Task: estimate the r2SCAN-L result for GeSi2C3 (P3m1).
Answer: mean atomic volume 10.9 Å³ per atom

Q: What does r2SCAN+rVV10 give for the Mo-Ru-Ni compound Mo$_{2}$Ru$_{3}$Ni (P3m1) (applied [11$\bar{2}$0]–[1$\bar{1}$00] shear of +2.25%)?
A: The computed VBM–CBM gap is 0.00 eV.

Task: estimate the r²SCAN result for titanium iron boride (Ti$_{2}$FeB$_{6}$) (R$\bar{3}$m).
Answer: total magnetic moment per atom 0.44 μB/atom

Task: estimate the vdW-DF3-opt2 result for Ge1 Ir2 La1 Si1 (I4mm).
Answer: mean atomic volume 18.1 Å³ per atom